Crystal, Space group, System, Theory, Volume per atom [A^3/atom]
Mo₃TaS₅Se₃, "P3m1, No. 156", under biaxial strain of +2% in the (0001) plane, r2SCAN+D3(BJ), 20